First-principles data

According to DFT (r2SCAN), P replacing Si at a (101) twin boundary in NiSi (MnP-type) (0.99 solute atoms per nm²) (remark: a lower structure may exist) has a shortest P-Ni contact of 2.18 Å, a shortest P-Si contact of 2.66 Å, a net atomic charge of the P solute from Bader analysis of -0.36 e and a change in grain boundary normal expansion with respect to the clean boundary of 0.00 Å.